{"formula": "SiO₂ (amorphous, surface OH: 4.1 nm⁻²)", "case": "band of the O-H stretch of hydrogen-bonded OH bonded to Si (the higher in wavenumber of 2 such; one mode per cell) at the reacting site after the step (O)2Hf(NEtMe)2* + H2O → (O)2Hf(NEtMe)(OH)* + HNEtMe (earlier: Hf(NEtMe)4 binds at O-H and loses NEtMe as HNEtMe, then the grafted group loses NEtMe as HNEtMe to another O-H), 1.5 nm² cell", "xc": "r2SCAN+rVV10", "remark": "one small patch, and a learned potential made the glass; the product may have lower forms", "mean internuclear distance r of the bonds taking part in the stretch [Å]": 0.974, "interatomic force constant along the bond axis, from the Cartesian Hessian [eV/Å²]": 43.1, "H···O H-bond distance [Å]": 1.74}